First-principles data

Crystal & Case & Theory & Remark & W 4f7/2 binding energy (referenced to the Fermi level, calibrated to one measured line) [eV] & E$_B$(W 4f7/2) − E$_B$(substrate W 4f7/2) [eV] & ΔBE_initial(W 4f7/2) vs. substrate peak [eV] & Final-state contribution to the W 4f7/2 core-level shift relative to the substrate peak [eV] \\
\hline
bare W(110) & surface W atom (bonded to 10 W, and to O of the adsorbate; 0.1 Å above the adsorbate-free surface's top heavy atom; one of 2 alike) beside intact adsorbed CoCp(CO)2, coverage 0.88 per nm² & r²SCAN ΔSCF on r²SCAN+rVV10 geometries & its lab check passed, but had no case like this; at best metastable, as a reacted form is lower & 31.38 & -0.01 & 0.16 & -0.17 \\